Calculated properties

wz-GaN:Mg,Sn with 12.5% Mg and 12.5% Sn as percentages of all cation sites (0 GPa, Ga36Mg6Sn6N48 quasirandom supercell, single configuration) was studied in DFT-LDA (remark: the same calculation in r2SCAN+rVV10 missed its lab check), where its high-frequency relative permittivity ε∞ perpendicular to c equals 6.03 and its εzz^∞ (z ∥ c) equals 6.31.
wz-GaN:Sr,Sn with 8.33% Sr and 8.33% Sn as percentages of all cation sites (0 GPa, Ga40Sr4Sn4N48 quasirandom supercell, single configuration) was studied in GGA-PBEsol (remark: the same calculation in r2SCAN+rVV10 missed its lab check), where its high-frequency relative permittivity ε∞ perpendicular to c equals 6.48 and its εzz^∞ (z ∥ c) equals 6.68.
wurtzite ZnO with Li on 8.33% of the cation sites and Y on 8.33% of the cation sites (stress-free, one quasi-random Zn40Li4Y4O48 cell) was studied in GGA-PBEsol (remark: the same calculation in r2SCAN+rVV10 missed its lab check), where its high-frequency relative permittivity ε∞ perpendicular to c equals 4.71 and its εzz^∞ (z ∥ c) equals 4.75.